DFT results

We ran r²SCAN on an O atom (bonded to 1 Ga and 2 Zn; 2.91 Å from the defect) at an O vacancy (charge +2; the missing O was bonded to 2 Ga and 1 Zn; nearest metals Zn at 1.8 Å, Ga at 2.0 Å, Ga at 2.4 Å, Ga at 3.0 Å and Zn at 3.2 Å) in amorphous ternary oxide containing gallium and zinc in a mole ratio of 1 to 1 (remark: not checked against measurements; a learned potential made the glass; without the cell's charged background, about 0.2 eV higher per unit of positive charge; with the core hole its sign may differ) and found that its O 1s binding energy shift in the initial-state approximation, relative to the O mean in the pristine film is 0.04 eV and its change in the atom's initial-state O 1s binding energy on introducing the defect is 0.12 eV. When an O atom (bonded to 2 In and 2 Ga; 2.70 Å from the defect) at an O vacancy holding one H (charge -1; as H on metal; the missing O was bonded to 1 In and 3 Ga; nearest metals Ga at 1.8 Å, Ga at 2.0 Å, In at 2.5 Å, Ga at 2.5 Å and Ga at 3.1 Å) in amorphous In-Ga-Zn-O (In:Ga:Zn = 1:4:1) is calculated with r²SCAN (remark: not checked against measurements; a learned potential made the glass; metals trap two of the electrons, and in HSE06 such forms are almost never as stable as charge +1; without the cell's charged background, about 0.2 eV higher per unit of positive charge; with the core hole its sign may differ), the O 1s binding energy shift in the initial-state approximation, relative to the O mean in the pristine film is -0.21 eV and the change in the atom's initial-state O 1s binding energy on introducing the defect is 0.16 eV.